According to PBEsol, Al2HfTa (Cmmm, no. 65) has a compression modulus of 141 GPa.

According to HSE06, Ti2V3Cr (R-3m) has a V/N of 14.2 Å^3/atom.

According to optB86b-vdW, Cu3Zr (P6_3/mmc, no. 194) has an average DOS within approximately ±0.2 eV of the Fermi level of 0.767 states/eV per atom.

At the r2SCAN+D3(BJ) level, H3F2 (P1) (at 6 GPa) shows a lowest ω_opt(Γ) (< 0 if imaginary) of 76.38 cm^-1.

According to r²SCAN, AlCuPt2 (Fm-3m, no. 225) has a ρ_calc of 14.49 g/cm3, an average nearest-neighbor distance of 2.615 Å, an a of 6.040 Å and a shortest interatomic distance involving Pt of 2.615 Å.

At the HSEsol level, AlGa5N2P4 (P3m1, no. 156) (-0.8% biaxial strain in the (11-20) plane) shows a calculated band-gap energy of 0.20 eV.

According to PBEsol+D3(BJ), CaLi2Rb2Se4Zn (C222, no. 21) has a V/N of 24.9 Å^3/atom.

At the PBEsol level, Ga3AlPN3 (Pm) (+1.6% uniaxial strain along [100]) (remark: without LO-TO splitting) shows a highest Γ-point phonon frequency of 610 cm^-1.

According to AM05+SOC, Sr2Zn2GeSn (P-6m2) (remark: doubtful: it includes the strain energy of another functional's geometry) has an E_f of -0.49 eV atom⁻¹.

According to PET-OMat-S (machine-learned potential), Cu5AgSi (P4/mmm) has a C44 of 40.47 GPa, a VRH Poisson's ratio of 0.402, a longitudinal sound velocity v_l (polycrystalline) of 4.458 km s⁻¹, an isotropic aggregate V_S of 1.802 km s⁻¹ and a θ_D from elastic constants of 254.2 K.

At the PET-OMat-S (machine-learned potential) level, AuNNiSr2 (P4/mmm, no. 123) shows a V/N of 21.3 Å^3/atom.

According to PET-OMat-S (machine-learned potential), Hf2NiV3 (R-3m, no. 166) has a compression modulus of 142 GPa.

At the PBEsol level, B2IrRhSr (I-4m2, no. 119) (remark: without LO-TO splitting) shows a highest Γ-point phonon frequency of 572 cm^-1.

At the PBEsol level, BaCaBeSb2 (Cmc21) (remark: without LO-TO splitting) shows a highest Γ-point phonon frequency of 366 cm^-1.

At the SG4 level, GaHg3Sr (I4mm, no. 107) shows an average DOS within approximately ±0.2 eV of the Fermi level of 0.419 states/eV per atom.

According to DD-PBE0, BeS3Zn2 (Imm2, no. 44) (at 9 GPa) has a calculated minimum direct energy gap of 4.444 eV.

At the OFR2 level, AlRu3Ta2 (Cmmm, no. 65) shows an E_f of -0.54 eV atom⁻¹.

According to LDA, FeNi5 (Cmmm) has a net magnetization of 0.93 Bohr magnetons per atom.

At the PBEsol level, In3Ni2 (P-3m1, no. 164) (+0.8% uniaxial strain along [11-20]) shows an average DOS within approximately ±0.2 eV of the Fermi level of 0.336 states/eV per atom, a strain energy of 0.446 meV/atom and a longitudinal stress in uniaxial tension (+) or compression (−) of 0.967 GPa.

According to PBEsol, La4Ti3O12 (R-3) (+2.25% biaxial strain in the (0001) plane, other dimensions held) (remark: without LO-TO splitting) has a highest Γ-point phonon frequency of 699 cm^-1.

According to PET-OMat-S (machine-learned potential), Au3HfPdSc (Imm2, no. 44) has a V/N of 18.2 Å^3/atom.

According to PBEsol, CaPPd2Si (I4mm, no. 107) (remark: without LO-TO splitting) has a highest Γ-point phonon frequency of 434 cm^-1.

At the r²SCAN level, LiFeTi2O6 (R3) (remark: not the ground state) shows a harmonic average of the effective mass of holes over crystal directions of 2.035 m_0 and a maximum local spin moment of 4.017 μ_B.

According to vdW-DF3-opt1, Ba2SrPbS4 (P2/m) (remark: doubtful) has an electron band mass of 0.47 m_0.

At the PBEsol level, MgNiSc (Cmcm, no. 63) shows a V/N of 17.0 Å^3/atom.

According to HISS, MoPt2 (Immm) (-1.6% biaxial strain in the (100) plane) has an average DOS within approximately ±0.2 eV of the Fermi level of 0.443 states/eV per atom, a mean magnitude of the group velocity on the Fermi surface of 6.955 10⁵ m/s, a strain energy of 15.17 meV/atom and a mean biaxial stress (tension positive) of -10.41 GPa.

When Nb2O5 (phase not stated) is measured, the band gap is 3.4 eV (n-type). At the HISS level, R-diniobium pentoxide (-3% uniaxial strain along [001]) shows a calculated band-gap energy of 4.20 eV.

According to MACE-MPA-0 (machine-learned potential), InAl2BSb4 (P3m1) has an arithmetic mean of the Voigt and Reuss shear moduli of 22.30 GPa, a VRH-averaged elastic modulus E of 58.71 GPa, a C11 of 79.56 GPa, a C12 of 36.89 GPa, a C13 of 35.41 GPa and a C33 of 109.8 GPa.

According to PBEsol, ordered Ge0.375Si0.625 (I-42m, no. 121) has a V/N of 20.9 Å^3/atom.

At the PBEsol level, MgCd3SeTe3 (Amm2) shows a harmonic average of the effective mass of holes over crystal directions of 0.217 m_0, an arithmetic mean of the Voigt and Reuss shear moduli of 13.71 GPa, a VRH-averaged elastic modulus E of 37.12 GPa, a VRH Poisson's ratio of 0.354, a longitudinal sound velocity v_l (polycrystalline) of 3.389 km s⁻¹ and an isotropic aggregate V_S of 1.613 km s⁻¹.

As measured, Lu2SiO5 (monoclinic C2/c) has an optical gap of 6.26 eV (single crystal, 298 K, Ce-doped, unoriented plate, linear extrapolation of absorption edge, optical transmission). At the r²SCAN level, Lu2SiO5 (lutetium monosilicate) (C2/c, no. 15) shows a calculated band-gap energy of 5.39 eV.

According to PBEsol, CaGePd2Si (I4mm, no. 107) has a lowest ω_opt(Γ) (< 0 if imaginary) of 104.9 cm^-1, a basal-plane ρ_e-ph at 300 K of 23.65 μΩ-cm, a phonon resistivity ρ_ph parallel to c at T = 300 K of 16.71 μΩ-cm, a λ_ep of 0.480 and an electron mean free path λ (300 K) of 5.970 nm.